Simulation summary

## bcc Mo(100) under a graphene monolayer, A = 159 Å² per surface cell
r²SCAN+rVV10 results
remark: the bare face reconstructs in this cell
mean Mo-C bond length between added atoms and the substrate: 2.44 Å